DFT results

ZrMoS4 (P-3m1), neutral S vacancy (site 3 of 4), 48-atom cell, from the pure elements
functional: rVV10
defect formation enthalpy ΔHf: 3.44 eV

double perovskite La2NiRuO6, Ni-site Sb, site fraction 1/4
functional: r2SCAN+rVV10
ΔE_sub: 0.78 eV

ZrGaSe (P4/nmm), neutral Ga interstitial, 24-atom cell
functional: r2SCAN+SOC
electronic density of states near the Fermi level (within about 0.4 eV): 0.239 states/eV per atom

YZr3Al8 (P3m1)
functional: TM
electronic density of states near the Fermi level (within about 0.4 eV): 0.417 states/eV per atom